DFT results

bare amorphous InGaZnO4, N atom (in C2H6N; bonded to 2 C, and to Ga of the surface) of the adsorbed product of the step Ta(NMe2)5 → Ta(NMe2)4* + NMe2*, coverage 0.86 per nm² by HSE06 ΔSCF on r2SCAN+rVV10 geometries (remark: not checked against measurements; one small patch, and a learned potential made the glass; the product may have lower forms) -> shift of the N 1s binding energy relative to N bonded to 2 C and Ta in gaseous Ta(NMe2)5, mean over 5 alike atoms 1.10 eV
monoclinic HfO2 (space group #14), defect pair of a silicon dopant on a hafnium site and a tantalum dopant on a hafnium site, lowest-energy configuration for each charge state by hybrid DFT (HSE06) (remark: the supercell may bias an open shell's anisotropy; not checked against measurements) -> strain derivative of the formation energy in charge state 0 under tensile biaxial strain in the (001) plane 99 meV/%, slope of defect formation energy vs. axial tensile strain, uniaxial stress in the [100] direction, q = 0 -18 meV/%
Ta (space group #229), Ta-site Ru at an edge dislocation with b ∥ ⟨100⟩, b = ⟨100⟩, line direction ⟨011⟩, slip plane (011), defect spacing of 9.3 Å along the line by DFT-PBEsol (remark: the same calculation in r2SCAN missed its lab check) -> dislocation binding energy E_b (E_b > 0 means attraction) 0.70 eV
bare α-Al2O3(0001), Ti atom (bonded to 4 Br, and to 3 O of the surface) of intact adsorbed TiBr4, coverage 0.73 per nm² by HSE06 ΔSCF on r2SCAN+rVV10 geometries (remark: its lab check passed, but had no case like this; partly dissociated, with a bond stretched by over 18%; its calibration, in a metal, may not carry over; less sure, as electrons probably drifted into a level that the hole pulls down; less sure for a transition metal in a compound) -> binding energy E_b of the titanium 2p3/2 level with respect to the vacuum level of the surface without adsorbates (calibrated to one measured line) 463.29 eV
intermediate IM2 in the Si-O bond-breaking reaction of H2F3⁻(aq) with the SiO2 model cluster Si(OSiH3)3-OSiH3, 3 further explicit waters, etchant at 1 mol/L, associative path; at this point: adduct by ωB97M-V/SMD//B3LYP-D4 -> Wiberg bond index of the Si–O bond to the leaving group 0.41, q_IAO(central Si) 1.90 e, intrinsic atomic orbital (IAO) charge of the departing oxygen -0.86 e, Wiberg bond index of the newly formed Si–F bond 0.49
isolated Ta adatom on Ru(0001) under 1.5% biaxial compressive strain by r2SCAN+rVV10 -> d_min(adatom–Ru) at the saddle point of the lowest-energy hopping path 2.31 Å, perpendicular height at the transition state for the most favourable hop, referenced to the clean surface's highest atom 1.84 Å, net Bader charge at the saddle point of the lowest-energy hopping path 0.86 e, absolute Hirshfeld spin moment of the adatom at the saddle point of the easiest hop 0.00 Bohr magnetons
amorphous Ga-Zn oxide (Ga:Zn = 1:2), O atom (bonded to 1 Ga and 3 Zn; 3.20 Å from the defect) at an O vacancy (charge 0; the missing O was bonded to 1 Ga and 3 Zn; nearest metals Zn at 1.4 Å, Ga at 1.7 Å, Zn at 1.9 Å, Zn at 2.4 Å and Zn at 3.4 Å) by DFT (r2SCAN) (remark: not checked against measurements; a learned potential made the glass; with the core hole its sign may differ) -> initial-state O 1s core-level shift (CLS) from the mean O binding energy in the defect-free film 0.04 eV, change in the atom's initial-state O 1s binding energy on introducing the defect -0.21 eV
Hf(NEtMe)4 adsorbed on Si0.5Ge0.5(100), with OH on each dimer's Si and H on its Ge, on alternate sides of the row, coverage 0.41 per nm², reacted: HfC12H33N4 (with H from the surface, on O) by RPBE-D3//r2SCAN+rVV10 (remark: not checked against measurements; one random arrangement of the alloy; other products may be lower) -> E_ads for reactive adsorption from the gas phase (negative if exothermic) -2.09 eV
Ge DB (three Ge back bonds) with the DB atom replaced by B near the Al2O3/Ge(001) interface, 0.5 Å from the bottom Al2O3/Ge(001) interface (interface 2), on the Ge side by DFT (r2SCAN) (remark: one site in one model; shallow levels aren't counted) -> most stable defect charge state with the Fermi energy at the top of the germanium valence band 0.00 e, stable charge q with the Fermi energy at the bottom of the Ge conduction band -1 e
GaN, defect pair of a sulfur dopant on a nitrogen site and the fluorine interstitial, charge 0, Cs symmetry, local vibrational mode: the 3rd highest of 7, mostly of atoms other than the defect's F, in a phonon gap by DFT (r2SCAN) -> fraction of the mode's kinetic energy on one N atom 2.34 Å from the defect F atom 0.32, fraction of the mode's kinetic energy on one N atom 2.35 Å from the defect F atom 0.26, fraction of the mode's kinetic energy on one S atom 2.35 Å from the defect F atom 0.06
alpha-quartz SiO2, defect pair of an arsenic dopant on a silicon site and a hafnium dopant on a silicon site, charge 0, spin 1/2, about C1 symmetry, nucleus: Si with 4 O at 1.61 to 1.62 Å, 3.11 Å from the atom with the most spin by DD-PBE0 on HSE06 geometries (remark: this charge is never the stable one; the isotropic part lacks core polarization) -> ²⁹Si isotropic hyperfine coupling constant -15.4 MHz, axial component b of the ²⁹Si hyperfine tensor (A∥ = a + 2b) -2.79 MHz
hydroxylated monoclinic ZrO2(-111), with 4.5 bridging OH per nm², reaction O-H* + Ta(NtBu)(NEt2)3 → O-Ta(NtBu)(NEt2)2* + HNEt2 (first ligand exchange), 1.33 nm² cell by r2SCAN+rVV10 -> transition-state interatomic distance of the H–N bond made in the reaction 2.05 Å, transition-state interatomic distance of the Ta–O bond made in the reaction 2.17 Å, d(O–H) at the TS (bond cleaved) 0.98 Å, d(Ta–N) at the TS (bond cleaved) 2.13 Å, lower-bound estimate of the transition structure's imaginary frequency 52 cm-1
ZrHfO4 (space group #7), defect pair of a scandium dopant on a hafnium site and an yttrium dopant on a zirconium site, polar orthorhombic phase, Hf and Zr in alternate (001) planes, charge 0, atom: Y with 7 O at 2.19 to 2.36 Å, part of the defect by DFT (r2SCAN) -> Y Bader charge q (ground state) 2.24 e
fluorine-terminated silicon (110) with one Si-F bond per top-layer atom, etch step (*Si)(*SiF)2SiF + HCl(g) → (*Si)(*SiF)SiClF + *SiHF (HCl breaking the Si-Si chain bond), computational cell spanning 1.25 nm² in the surface plane by r2SCAN+rVV10 -> ZPE correction to the activation energy from the adsorbed state -0.06 eV, zero-point energy correction to the TS energy with respect to the isolated reactants -0.02 eV, zero-point energy correction to the adsorption energy prior to reaction 0.04 eV, ZPE(product) − ZPE(separated reactants) 0.08 eV
Si-O bond-breaking step in wet etching of SiO2 (modeled by the Si(OSiH3)F2-OSiH3 cluster) by liquid water, 1 extra explicit H2O, pure water with no added etchant, stepwise via adduct by LC-ωPBE-D3(BJ)/SMD//B3LYP-D4 (remark: this method missed its lab check) -> free energy of activation ΔG_act (25 °C, max. rise from reactants or any prior minimum) 71.4 kJ/mol, log10 of the per-bond transition state theory rate in s⁻¹ at 25 °C in pure H2O 0.3
N on C's site with added H near the interface of nitrided SiO2 on the polar faces of 4H-SiC, interface 1 of nitrided SiO2 on Si-face 4H-SiC (0001), 6.4 Å into the 4H-SiC by hybrid DFT (HSE06) (remark: one site in one model; the passivant doesn't stay bonded at the defect) -> net spin moment, q = +1 1 Bohr magnetons, largest atomic Hirshfeld spin population, on H, charge state +1 0.26 Bohr magnetons